r2SCANh gives Li5TaMo5Se8 (space group P1) a calculated smallest direct gap of 1.86 eV, a calculated energy gap including spin-orbit interaction of 1.79 eV, a crystallographic density D$_x$ of 6.32 g cm⁻³ and an energy relative to competing phases of 46 meV atom⁻¹.